Computed values

formula	theory	result
InGaP$_{2}$(110) with a tin overlayer	r²SCAN	interfacial energy 0.508 J m-2
NiSi2 on InGaAs2(001)	r²SCAN	interfacial energy 1.18 J m-2
gallium antimonide (100) with a thallium overlayer	r²SCAN	interfacial energy 0.467 J m-2
gallium antimonide (110) with a titanium overlayer	r²SCAN	interfacial energy -0.280 J m-2
germanium(110) with a Sr$_{5}$Ge$_{3}$ overlayer	r²SCAN	interfacial energy 0.280 J m-2
Mo on AlGaAs2(001)	r²SCAN	interfacial energy 1.48 J m-2
Ga$_{2}$AsP(110) with a palladium monosilicide overlayer	r²SCAN	interfacial energy 0.786 J m-2
Au on InAs(110)	r²SCAN	interfacial energy 0.478 J m-2
Ga$_{2}$AsSb(110) with a barium overlayer	r²SCAN	interfacial energy -2.32 J m-2
silicon(111) with an Y$_{3}$Si$_{5}$ overlayer, with segregated Sc	r²SCAN	interfacial energy -0.371 J m-2
aluminum antimonide (110) with a nickel germanide overlayer	r²SCAN	interfacial energy 0.793 J m-2
indium arsenide (110) with a gallium overlayer	r²SCAN	interfacial energy 0.535 J m-2
zinc selenide (001) with a rhenium overlayer	r²SCAN	interfacial energy 1.71 J m-2
beryllium telluride (110) with a samarium overlayer	r²SCAN	interfacial energy -1.44 J m-2
Au/Os metal–metal heterointerface	r²SCAN	interfacial energy 1.50 J m-2; work of separation W$_{sep}$ 2.59 J m-2
SiGe(110) with a Ca$_{5}$Si$_{3}$ overlayer	r²SCAN	interfacial energy 0.166 J m-2
Sc3Si5 on CdTe(001)	r²SCAN	interfacial energy -0.291 J m-2
InAlAs$_{2}$(001) with an antimony overlayer	r²SCAN	interfacial energy 0.484 J m-2
InAlP$_{2}$(001) with a palladium monogermanide overlayer	r²SCAN	interfacial energy 0.695 J m-2
CoSi on InAlAs2(110)	r²SCAN	interfacial energy 1.65 J m-2
ZrB2 on BP(001)	r²SCAN	interfacial energy 2.69 J m-2
AlGaAs$_{2}$(001) with a molybdenum disilicide overlayer	r²SCAN	interfacial energy 2.15 J m-2
In on SiGe(001)	r²SCAN	interfacial energy 0.500 J m-2
IrGe on SiGe(001)	r²SCAN	interfacial energy 0.749 J m-2